{"compound": "hydroxylated monoclinic HfO2(-111) with 2.3 terminal and 2.3 bridging OH/nm²", "system": "reaction O-H* + O-Hf(C5H5)(NMe2)2* → (O)2Hf(C5H5)(NMe2)* + HNMe2 (later ligand exchange; following O-H* + HfCp(NMe2)3 → O-Hf(C5H5)(NMe2)2* + HNMe2; the grafted Hf is bonded to two O of the surface), 1.31 nm² supercell", "method": "RPBE//r2SCAN+rVV10", "remark": "r2SCAN+rVV10 missed its lab check on barriers; a higher saddle may lie on the way", "E_act [eV]": 0.36, "reverse barrier from the adsorbed products [eV]": 0.54, "E_a,overall incl. desorption (largest energy increase from any state to a later one) [eV]": 0.36}
{"compound": "amorphous InGaZnO_x (In/Ga/Zn molar ratio 1/1/4)", "system": "Ga atom (neighbours O at 1.83, 1.83 and 1.85 Å; H at 1.69 Å; nearest metal Zn at 2.91 Å; 1.69 Å from the defect) at an O vacancy holding two H (charge +2; as one H on metal and a hydroxyl; the missing O was bonded to 1 Ga and 2 Zn; nearest metals Ga at 1.8 Å, Zn at 1.9 Å, Zn at 2.9 Å, Ga at 3.3 Å and Zn at 3.4 Å)", "method": "DFT (r2SCAN)", "remark": "not checked against measurements; a learned potential made the glass; without the cell's charged background, about 0.2 eV higher per unit of positive charge; with the core hole its sign may differ", "initial-state Ga 1s binding energy relative to the average for gallium in the defect-free film [eV]": 0.71, "initial-state Ga 1s core-level shift (CLS) from the same atom's binding energy in the pristine structure [eV]": 0.63}
{"compound": "N on O's site in amorphous In-Ga-Zn oxide (In:Ga:Zn = 4:2:3)", "system": "at an O site originally bonded to Ga at 1.80 Å, Zn at 1.89 Å, In at 2.14 Å", "method": "HISS", "remark": "a learned potential made the glass; not checked against measurements, and a related check on crystals missed; a single hole may be bound too weakly; one site in one model", "E_CBM - E(+/0) [eV]": 1.45, "E_CBM - E(0/-) [eV]": 1.27, "E(+/0) - E_VBM [eV]": 1.74, "E(0/-) - E_VBM [eV]": 1.92}
{"compound": "InGaZnO4 (amorphous, low density, 5.53 g/cm³)", "system": "O atom (bonded to 1 In and 2 Ga at 1.88 to 2.04 Å), quenched sample no. 6, free of defects", "method": "HSE06 on r2SCAN geometries", "remark": "such values missed their lab check; a learned potential made the glass", "¹⁷O quadrupole coupling C_Q (eQV_zz/h) [MHz]": 6.51}
{"compound": "Pd2Si", "space_group": "P-62m", "system": "interstitial O, another low site, O next to 2 Si, 1.75 Å from the nearest ideal Si site", "method": "RPBE on rescaled r2SCAN geometries", "remark": "not checked against measurements", "relative energy (above r2SCAN's most stable site, which has O next to 2 Si, host Si displaced off the lattice sites; without zero-point energy) [eV]": 0.06}
{"compound": "aqueous conversion of [Cu(C3H2O4)2(H2O)]³⁻ (T-shaped, singlet, ligand bound by 2 carboxyl O) to [Cu(C3H2O4)2]³⁻ (tetrahedral, singlet, ligand bound by 4 carboxyl O)", "system": "balanced by liquid water; ligand, in any protonation state: malonate", "method": "LC-ωPBE-D3(BJ)/SMD//B3LYP-D4 with no outer waters", "remark": "not checked against measurements", "standard ΔG at 25 °C [kJ mol⁻¹]": -6.9}
{"compound": "α-quartz SiO2", "space_group": "P3221", "system": "Mg on Si's site next to N on O's site, charge +2, spin 1/2, about C1 symmetry, nucleus: Si with 4 O at 1.59 to 1.70 Å, 2.71 Å from the atom with the most spin", "method": "hybrid DFT (HSE06)", "atomic spin population (Voronoi partitioning) [electrons]": 0.005, "N_s↑ − N_s↓ in the atom's PAW sphere [electrons]": 0.002, "atomic p spin population ρ_p (PAW sphere) [electrons]": 0.003, "d-orbital spin population in the atom's PAW sphere [electrons]": 0.001}
{"compound": "clean Cu(100) surface", "system": "reaction SiMe3(NMe2) → C5H14NSi* + H* (by C-H scission; SiMe3(NMe2) = (dimethylamino)trimethylsilane), surface cell area 1.01 nm²", "method": "optB88-vdW//r2SCAN+rVV10", "remark": "r2SCAN+rVV10 missed its lab check on barriers", "activation energy E_a referenced to the adsorbed state [eV]": 1.34, "E_TS relative to the separated reactants [eV]": 0.44}